Calculated properties

| compound | symmetry | system | theory | remark | result |
|---|---|---|---|---|---|
| CH4* on CH3-precovered Rh(111), 7.9 CH3 nm⁻² | - | cell cross-section 1.01 nm^2 | optB88-vdW//rev-vdW-DF2 | the same calculation in rev-vdW-DF2 missed its lab check on clean surfaces; the search may have missed a lower arrangement of the layer | adsorption energy E_ads (negative = bound) -0.17 eV; adsorption energy relative to that on the clean surface (positive = destabilized) 0.02 eV |
| aqueous [MoCl6]²⁻ | - | octahedral, triplet | ωB97M-V/SMD//B3LYP-D4 with no outer waters | a species may have a lower form | ε_HOMO -8.627 eV; lowest virtual orbital energy εL (possibly a diffuse state) -1.696 eV; continuum solvation free energy ΔG_solv -664.1 kJ mol⁻¹; μ about the COM 0.00 D |
| Ge(111):Cl | - | reaction SiH4(g) + Cl* → SiH3* + HCl(g) (exchange with a surface group; the two bonds swap partners) at a surface Ge atom, periodic surface cell, 1.25 nm² | transition-state theory on HSE06-D3(BJ)//r2SCAN+rVV10 | not checked against measurements | log10 of the rate in s⁻¹ per unoccupied site for gas-phase reactant at 1 Torr crossing the barrier at 300 °C -17.2; log10 of the rate in s⁻¹ per unoccupied site for gas-phase reactant at 1 Torr crossing the barrier at 400 °C -14.2; log10 of the rate in s⁻¹ per unoccupied site for gas-phase reactant at 1 Torr crossing the barrier at 500 °C -12.0; log₁₀ of the first-order rate constant for reaction from the adsorbed state, in s⁻¹, at 300 °C -10.3 |
| bare Ru(0001) surface | - | reaction HfCp(OMe)3 → Hf(C5H5)(OMe)2* + OMe* (HfCp(OMe)3 = (cyclopentadienyl)trimethoxohafnium) at a full inhibitor layer of bis(dimethylamino)dimethylsilane (bound by SiMe2(NMe2)2 → SiC6H17N2* + ½ H2; 1.9 per nm²), A = 1.57 nm², P = 10 Pa | transition-state theory on optB88-vdW//r2SCAN+rVV10 | not checked against measurements; the inhibitors move aside, over an unknown barrier; with estimated vibrations | log10 of the first-order rate constant for reaction of the adsorbed species, in s⁻¹, at 250 °C -15.0 |
| gas-phase dissociation YCl3(OMe2)⁻ → YCl2(OMe2)⁻ (as loosely held pieces) + Cl | - | - | ωB97M-V//ωB97X-D3(BJ) | not checked against measurements | dissociation energy at 0 K 5.44 eV |
| single gas-phase pair of neutral Lu and Ir atoms | - | lowest state found, referenced to the free atoms | scalar-relativistic LDA | not checked against measurements; lacks spin-orbit coupling, which matters here | interaction energy ΔE_int at 1.8 Å -3.874 eV; interaction energy ΔE_int at 2 Å -6.664 eV |
| 4H-polytype SiC(0001) otherwise covered by H | - | reaction SiH2(g) + CH3* → CH2(SiH3)* (insertion in a surface bond) at a surface Si atom, neighbouring Si site occupied by H, cell area 0.98 nm² | r2SCAN+rVV10 | not checked against measurements | activation barrier from the adsorbed state 0.72 eV; reverse barrier 2.90 eV |
| gaseous O2CH | - | name: the neutral radical of the formato ligand | binary-encounter-Bethe (BEB) theory on Hartree-Fock orbitals with an ωB97M-V threshold | its ionization threshold is unsure | σ_max (total electron-impact ionization) 4.33 Å² |
| model native oxide of Cu: Cu2O(100), bridging OH coverage 5.6 per nm² | - | reaction O-H* + Ta(NMe2)5 → O-Ta(NMe2)4* + HNMe2 (Ta(NMe2)5 = pentakis(dimethylamido)tantalum), simulation cell cross-section 1.43 nm² | rev-vdW-DF2//r2SCAN+rVV10 | r2SCAN+rVV10 missed its lab check on barriers | Ea from the adsorbed state 0.34 eV; transition-state energy relative to the separated reactants -0.50 eV |
| HfCl4 adsorbed on fluorinated rutile TiO2(110), with 5.2 terminal F and 5.2 bridging F per nm² | - | coverage 0.87 per nm², intact | ωB97M-V//r2SCAN+rVV10 | not checked against measurements; depends on the slab's thickness; the surface is metastable, as it has a lower form | adsorption energy (negative if bound) -0.70 eV |
| low-density a-InGaZnO4 (ρ = 5.24 g/cm³) | - | O atom (bonded to 3 In; 2.21 Å from the defect) at an O vacancy (charge 0; the missing O was bonded to 3 In and 1 Zn; nearest metals In at 1.5 Å, In at 2.0 Å, Zn at 2.8 Å, In at 2.8 Å and In at 3.3 Å) | r2SCAN | not checked against measurements; a learned potential made the glass; with the core hole its sign may differ | ΔEB(O 1s, initial state) with respect to the pristine-film O average -0.27 eV; defect-induced initial-state shift in the O 1s binding energy of the same atom -0.11 eV |
| hexagonal La2O3 | No. 164 | Bi_La defect, most stable configuration of each charge state | DD-r2SCAN | not checked against measurements | lowest principal value of the force dipole tensor at defect charge q = +2, Fermi level at the top of the valence band (positive when it dilates the crystal) -3.2 eV; median eigenvalue of Pij for q = +2 and EF = Ev (positive = lattice expansion) -3.2 eV; maximum principal elastic dipole, charge +2, EF − E_VBM = 0 (positive for expansion) 6.2 eV |